Simulation summary

amorphous SiO2 with 4.1 OH per nm², reaction O-H* + O-Ti(C5H5)(NMe2)2* → (O)2Ti(C5H5)(NMe2)* + HNMe2 (later ligand exchange; following O-H* + TiCp(NMe2)3 → O-Ti(C5H5)(NMe2)2* + HNMe2; the grafted Ti is bonded to one O of the surface), 1.45 nm² cell
functional: transition-state theory on HSE06-D3(BJ)//r²SCAN+rVV10 with a ωB97M-V cluster correction
remark: r2SCAN+rVV10 missed its lab check on barriers; one patch of a glass that a learned potential made
log₁₀[k(100 °C)/s⁻¹] for the barrier-crossing step: 9.0
log₁₀[k(200 °C)/s⁻¹] for the barrier-crossing step: 9.8
log₁₀[k(300 °C)/s⁻¹] for the barrier-crossing step: 10.3
log₁₀[k(400 °C)/s⁻¹] for the barrier-crossing step: 10.6